{"formula": "clean Ru(0001)", "case": "C atom (bonded to H and 2 C, and to Ru of the surface; one of 2 alike) of intact adsorbed thiophene, at a coverage of 0.99/nm²", "xc": "r2SCAN on r2SCAN+rVV10 geometries", "remark": "at best metastable, as a reacted form is lower", "Bader charge of C (ground state) [e]": -0.10, "Bader charge of C (with the core hole, counting its charge) [e]": -1.19, "adsorbate's gain of Bader electrons with the core hole (which overstates the charge transfer)": 0.85}
{"formula": "low-density a-InGaZnO₄ model with ρ = 4.75 g·cm⁻³", "case": "O atom (neighbours Ga at 1.82 Å (which has 4 O), In at 2.08 Å (5 O), In at 2.18 Å (5 O)), sample 1, generated by quenching, no defect introduced, smeared by 1 eV, energy axis anchored to the peak position measured for ZnO", "xc": "r2SCAN with a full core hole", "remark": "such values missed their lab check; a learned potential made the glass", "onset of the O K-edge absorption (where the cross-section reaches 0.25 Mb) [eV]": 531.45, "centroid of the O K-edge absorption (over 528 to 548 eV) [eV]": 538.61, "peak energy of the O K-edge absorption (1st of 5 peaks) [eV]": 532.8, "peak energy of the O K-edge absorption (2nd of 5 peaks) [eV]": 534.8, "peak energy of the O K-edge absorption (3rd of 5 peaks) [eV]": 536.7, "peak energy of the O K-edge absorption (4th of 5 peaks) [eV]": 538.6}
{"formula": "amorphous oxide of Ga and Zn in the atomic ratio 1:1", "case": "O atom (bonded to 1 Ga and 2 Zn; 3.27 Å from the defect) at an O vacancy holding one H (charge -1; as H on metal; the missing O was bonded to 2 Ga and 2 Zn; nearest metals Ga at 1.3 Å, Zn at 1.8 Å, Zn at 2.1 Å, Zn at 3.2 Å and Zn at 3.4 Å)", "xc": "r²SCAN", "remark": "not checked against measurements; a learned potential made the glass; metals trap two of the electrons, and in HSE06 such forms are almost never as stable as charge +1; without the cell's charged background, about 0.2 eV higher per unit of positive charge; with the core hole its sign may differ", "initial-state O 1s binding-energy shift (relative to its element's mean in the defect-free film) [eV]": -0.94, "initial-state O 1s binding-energy shift (relative to the same atom without the defect) [eV]": -0.52}
{"formula": "N₂* on Si-terminated t-MoSi₂(112)", "xc": "detailed balance with unit sticking on r2SCAN+rVV10//rev-vdW-DF2", "remark": "the same calculation in rev-vdW-DF2 missed its lab check on binding energies", "log10 of the desorption rate constant in s⁻¹ (200 °C)": 12.1, "log10 of the desorption rate constant in s⁻¹ (300 °C)": 12.2, "log10 of the desorption rate constant in s⁻¹ (400 °C)": 12.2}
{"formula": "reaction Al(C2H5)(Cp)* → Al(Cp)* + C2H5* on Al/Ir-terminated IrAl(110)", "xc": "rev-vdW-DF2", "remark": "this method puts whole depositions too far uphill", "reaction energy (each species adsorbed separately) [eV]": 0.42}
{"formula": "Cu", "sg": "Fm-3m", "case": "(111) cleavage through a layer of substitutional Ir on Cu sites, 1 Ir per 4 primitive in-plane unit cells (planar density 4.52 × 10¹⁴ cm⁻²), electrically neutral cell, fracture plane between layers initially 2.06 Å apart", "xc": "r2SCAN+rVV10 on r2SCAN geometries", "remark": "not checked against measurements", "change in the rigid work of separation per Ir atom (from the pure crystal's) [eV]": 0.35, "peak traction (in rigid separation, estimated at r2SCAN's peak opening) [GPa]": 26.8, "relative change in the peak traction (from the pure crystal's, estimated at r2SCAN's peak opening) [%]": 11.6}
{"formula": "a shorted capacitor of polar (Pca21) Hf0.5Zr0.5O2 (001) between NbN(001) electrodes", "case": "8 cation planes thick, ordered alloy, rock-salt NbN strained to fit the film, abrupt single-domain model, polarization counted from cubic fluorite", "xc": "RPBE on r2SCAN+rVV10 geometries", "remark": "the same calculation in HSE06 missed its lab check; the electrode is strained by up to 6.6%; the film became distorted at an interface", "electron barrier (interface that the polarization points away from) [eV]": 1.89, "electron barrier (interface that the polarization points toward) [eV]": 1.16, "hole barrier (interface that the polarization points away from) [eV]": 2.26, "hole barrier (interface that the polarization points toward) [eV]": 2.99}
{"formula": "aqueous [In(C5H7O2)(H2O)4]²⁺", "case": "octahedral, singlet, ligand bound by 2 carbonyl O; ligand, in any protonation state: acetylacetonate", "xc": "B3LYP-D4/C-PCM with no outer waters", "remark": "a structure keeps a stray imaginary mode", "O-H bond length of the most positive H [Å]": 0.974, "zero-point energy [kJ/mol]": 552.3, "coordination number of In": 6}
{"formula": "Si-terminated TaSi₂(10-12) with an adlayer of NO", "case": "1.53 nm² of surface per periodic cell", "xc": "r2SCAN+rVV10//rev-vdW-DF2", "remark": "not checked against measurements; the surface itself rearranges; at best metastable in rev-vdW-DF2; may be too high, as it was run without spin", "mean adsorption energy per adsorbate (negative if bound) (5.2 per nm²) [eV]": -2.56, "mean adsorption energy per adsorbate (negative if bound) (6.5 per nm²) [eV]": -2.51}
{"formula": "the reaction Ni(Me-amd)2(g) → Ni(s) + HMe-amd(g) + CH3NC(CH3)NCH2(g)", "case": "HMe-amd: N,N'-dimethylacetamidine, Me-amd: N,N'-dimethylacetamidinate", "xc": "ωB97M-V with measured sublimation enthalpies", "remark": "this method missed its lab check", "reaction enthalpy at 298 K [eV]": -0.11}
{"formula": "otherwise H-covered Si(110)", "case": "reaction Si2H6(g) → Si2H5* + H* (dissociative adsorption) at two top atoms that surface each other across a trough (bare Si and bare Si), 1.25 nm² cell", "xc": "r2SCAN+rVV10", "Si-Si distance at the transition state (a bond that the reaction forms) [Å]": 3.11, "H-Si distance at the transition state (a bond that the reaction forms) [Å]": 2.13, "Si-H distance at the transition state (a bond that the reaction breaks) [Å]": 1.58, "lower bound on the transition state's imaginary frequency [cm-1]": 426}
{"formula": "α-cristobalite SiO₂(101) surface with 4.9 NH₂/nm²", "case": "band of the rock of CH3 bonded to C (mixed with the C-C stretch of CH3 bonded to C; the 3rd highest in wavenumber of 4 such; 2 modes per cell) at the reacting site after the step N-H* + Hf(NEtMe)4 → N-Hf(NEtMe)3* + HNEtMe, cell covering 1.6 square nanometres", "xc": "r2SCAN+rVV10", "remark": "not checked against measurements; one of several forms of this termination; the product may have lower forms", "infrared intensity (per cell, field normal to the surface) [km/mol]": 10}
{"formula": "fluorine–tantalum neutral-atom pair in isolation", "case": "lowest state found, a positive value means Ta is the positive end of the dipole", "xc": "scalar-relativistic r2SCAN", "dipole moment (1.1 Å apart) [D]": -2.77, "dipole moment (1.2 Å apart) [D]": -1.91, "dipole moment (1.3 Å apart) [D]": -1.20, "dipole moment (1.4 Å apart) [D]": -0.60, "dipole moment (1.5 Å apart) [D]": -0.06}
{"formula": "amorphous InGaZnO_x (In/Ga/Zn molar ratio 1/1/2)", "case": "O atom (bonded to 2 In and 2 Zn; to 2 In and 1 Zn without the defect; 3.01 Å from the defect) at interstitial H (charge -1; as a hydroxyl; nearest metals Ga at 2.5 Å, In at 2.7 Å, Ga at 2.8 Å, In at 3.0 Å and Zn at 3.1 Å)", "xc": "r²SCAN", "remark": "not checked against measurements; a learned potential made the glass; the structure isn't a minimum in HSE06; metals trap two of the electrons, and in HSE06 such forms are almost never as stable as charge +1; includes a lasting rearrangement of the glass; without the cell's charged background, about 0.2 eV higher per unit of positive charge; with the core hole its sign may differ", "initial-state O 1s binding-energy shift (relative to its element's mean in the defect-free film) [eV]": -0.09, "initial-state O 1s binding-energy shift (relative to the same atom without the defect) [eV]": 0.20}
{"formula": "wurtzite Al₀.₇₅Sc₀.₂₅N alloyed with Mg at 4.17% of the metal sites and O at 4.17% of the non-metal sites", "case": "zero external stress, single Al₃₄Sc₁₂Mg₂N₄₆O₂ SQS cell, concerted ferroelectric switching via layered hexagonal geometry", "xc": "PBEsol", "remark": "not checked against measurements", "switching barrier [meV per formula unit]": 81.8, "energy of the reversed state relative to the start, with the dopants left in place [meV per formula unit]": 8.7}
{"formula": "second transition state in the aqueous cleavage of the Si-C bond of Si(OH)3-CH=CH2 (a cluster model of a low-k film, as made or after a plasma) by HF", "case": "3 further explicit waters, etchant at 1 mol/L, associative path; at this point: Si-C breaks and H transfer", "xc": "ωB97M-V/SMD//B3LYP-D4", "Si-C Wiberg bond order (bond to the leaving group)": 0.42, "intrinsic atomic orbital charge on the central Si [e]": 1.87, "intrinsic atomic orbital charge on the leaving C [e]": -0.64}